First-principles data

non-polar orthorhombic (Pbcn) Hf0.5Zr0.5O2 with Ba on 6.25% of the cation sites and Nb on 12.5% of the cation sites, stress-free, one quasi-random Hf13Zr13Nb4Ba2O64 cell | DFT-PBEsol (remark: not checked against measurements) | min(apc, bpc, cpc) 4.963 Å | middle pseudocubic lattice parameter 5.223 Å | longest pseudocubic lattice constant 5.659 Å
bare Ta(110), surface Ta atom (bonded to H and 10 Ta, and to C of the adsorbate; 0.2 Å above the adsorbate-free surface's top heavy atom; one of 2 alike) beside reacted Ru(EtCp)2 (split into C14H17Ru (on Ta) and H (on Ta)), coverage 0.81 per nm² | r2SCAN ΔSCF on r2SCAN+rVV10 geometries (remark: its lab check passed, but had no case like this; other products may be lower) | BE(Ta 4f7/2) relative to the Fermi edge with single-line experimental calibration 22.06 eV | Ta 4f7/2 BE shift from the substrate signal 0.49 eV | initial-state contribution to the Ta 4f7/2 core-level shift relative to the substrate peak 0.57 eV | final-state contribution to the Ta 4f7/2 core-level shift relative to the substrate peak -0.08 eV
hydroxylated wurtzite ZnO(10-10) slab with surface densities of 3.0 terminal OH, 3.0 bridging OH and 3.0 H2O per nm², Cl atom (in ClMoO2; bonded to Mo) of reacted MoO2Cl2 (split into ClHMoO3 (with OH from the slab, with no bond to the surface) and Cl (on Zn)), surface concentration Γ = 0.75 nm⁻² | PBEsol ΔSCF on r2SCAN+rVV10 geometries (remark: not checked against measurements; other products may be lower) | EB(Cl 2p3/2) − EB(Cl 2p3/2, Cl bonded to Mo in MoO2Cl2 gas) -2.16 eV
beta-Ga2O3 (C2/m), F on O's site next to Mg on Ga's site, charge +1, spin 1/2, on the O site with 3 Ga at a mean 1.91 Å and the Ga site with 6 O at a mean 2.00 Å, about C1 symmetry, nucleus: F with 1 Ga at 1.90 Å and 1 Mg at 2.11 Å, part of the defect, 3.1 Å from the atom with the most spin | r2SCAN on HSE06 geometries (remark: in a test radical the isotropic part was over 25% off the all-electron value) | Fermi contact hyperfine constant for ¹⁹F -4.13 MHz | anisotropic hf coupling A_aniso of ¹⁹F (A∥ = A_iso + 2A_aniso) 0.98 MHz